DFT results

| crystal | symmetry | system | theory | remark | result |
|---|---|---|---|---|---|
| MnFeSn2 | Fm-3m | - | WC | - | DOS near E_F (about ±0.2 eV) 0.912 states/eV per atom; ⟨v_F⟩ 3.212 10⁵ m/s; spin polarisation in the vicinity of the Fermi level -51.50 %; maximum local spin moment 2.701 μ_B |
| AgIn3Sb2Te2 | P-4m2 | - | PBEsol | - | B_0 43 GPa |
| Al3C | R-3m | - | PBEsol | - | formation enthalpy 0.0 eV per atom |
| CsScS2 | P63/mmc | uniaxial [1-100] strain of -1.5% | LDA | - | mean atomic volume 24 Å^3/atom |
| MgLa2Al | Fm-3m | - | LDA | - | calculated bandgap energy 0.0 eV |
| NaAgCl6 | R-3 | - | PBEsol | - | formation enthalpy -0.4 eV per atom |
| Au3VSe4 | P-43m | - | LDA | - | formation enthalpy -0.2 eV per atom |
| Sr2AgO2Cl | R-3m | - | PBEsol | - | electron effective mass m* 0.62 m0 |
| Zn4SSe2Te | I-42m | - | Stillinger-Weber (force field) | - | B_0 76 GPa |
| PdPtSb | F-43m | - | PET-MAD-S 1.6 (machine-learned potential) | - | wavenumber of the lowest-lying optical phonon at the Brillouin zone centre (negative if imaginary) 132.3 cm-1 |
| MgScAlS4 | Imma | - | PBEsol | - | hole eff. mass (directional harmonic avg.) 0.596 m0; VRH shear modulus G 36.50 GPa; Hill Young's modulus E_H 95.54 GPa; Hill-averaged Poisson ratio 0.309; polycrystalline longitudinal sound velocity 6.980 km s⁻¹ |
| GaAlAsSb | P3m1 | - | HSE06 | doubtful: it includes the strain energy of another functional's geometry | formation enthalpy -0.4 eV per atom |